Computed values

| Compound | Method | Remark | Formation energy referenced to gas-phase CH₄ and H₂ [eV] |
|---|---|---|---|
| adsorbed cyclo-C(CHC)CHCHCHCH on the (101̄1) surface of ruthenium | RPBE//rev-vdW-DF2 | the same calculation in rev-vdW-DF2 missed its lab check | 7.84 |